Crystal	Symmetry	System	Method	Remark	Result
BaPtWO6	P312	-	DFT-PBEsol	-	ΔHf -1.9 eV/atom
VCo3Al2	P4/mmm	+2.4% [001] uniaxial strain	HISS	doubtful	V/N 12 Å³/atom
GaAlB3N5	R3m	at 5 GPa	DFT (LDA)	-	calculated E_gap 2.2 eV
Cu3Te2	R32	in the Pd3Te2 lattice	DFT-r2SCAN	-	(ρλ)_c 12.61 10⁻¹⁶ Ω m²
Al3GaSb2Bi2	Fmm2	-2% [010] uniaxial strain	PBEsol+D3(BJ)	-	strain energy 2.853 meV atom⁻¹; uniaxial stress (tension positive) -1.522 GPa
VW3N4	Amm2	-	DFT-r2SCAN	-	V/N 10 Å³/atom
Zn5HgO6	C2/m	-	DFT-HSE06	-	mass per unit volume 8.170 g/cm^3; mean nearest-neighbour distance 2.084 Å; unit cell dimension a 5.399 Å; b-axis lattice constant 9.304 Å; lattice parameter c 5.377 Å; ∠(a, c) of the conventional cell 110.2 deg
CdInGaSe2Te2	C2	+1.2% [001] uniaxial strain	DFT-r2SCAN	-	εs 11
Pt2ZrS3Se3	P3m1	at 2 GPa	r²SCAN+D3(BJ)	-	near-Fermi-level density of states (DOS, window half-width ≈ 0.2 eV) 0.094 states/eV per atom
CsRbNa2Se2	P4mm	-	DFT-PBEsol	-	ΔHf -1.1 eV/atom
BaSrGe4P4	P2/m	-	DFT-HSE06	doubtful: it includes the strain energy of another functional's geometry	ΔHf -0.4 eV/atom
Sc2ZrNbGe2	P-4m2	-	LDA+SOC	-	calculated E_gap 0.0 eV
Ta2W2Se6TeS	Cm	-	r²SCAN+D3(BJ)	-	V/N 22 Å³/atom
Ga5N2P2Sb	R3m	-	PET-OMat-S (machine-learned potential)	-	elastic stiffness coefficient c44 32.84 GPa; Voigt-Reuss-Hill Poisson ratio ν_VRH 0.295; vL (polycrystal) 4.930 km/s; aggregate shear-wave velocity VS 2.660 km/s; θD^el 334.0 K
Nb4AlSiN2	P-6m2	-	DFT-PBEsol	-	near-Fermi-level density of states (DOS, window half-width ≈ 0.2 eV) 0.377 states/eV per atom; G_VRH 95.31 GPa; polycrystalline Young's modulus (Hill) 249.0 GPa; elastic stiffness coefficient c11 290.7 GPa; elastic stiffness coefficient c12 148.0 GPa; elastic stiffness coefficient c13 181.4 GPa
Ta5TiC3	P3m1	-	DFT-HSE06	doubtful: it includes the strain energy of another functional's geometry	ΔHf -0.8 eV/atom